With RPBE, we obtain for a (210) slab of TaW$_3$B$_4$ (tantalum tungsten boride) (Pm, monoclinic) a RPBE E$_{ads}$(NH$_3$, molecular) of -1.07 eV.
With RPBE, we obtain for a (001) slab of Sc$_5$GaS$_4$ (scandium gallium sulfide) (I4/m, tetragonal) a RPBE E$_{ads}$(NH$_3$, molecular) of -0.60 eV.
Calculations on a (001) slab of NaY$_4$GaS$_4$ (sodium yttrium gallium sulfide) (I4/m, tetragonal) with RPBE yield a RPBE E$_{ads}$(NH$_3$, molecular) of -0.69 eV.
Calculations on the (100) surface of Ba3SrGe2 (P21/m) with RPBE yield a RPBE E$_{ads}$(NH$_3$, molecular) of -0.43 eV.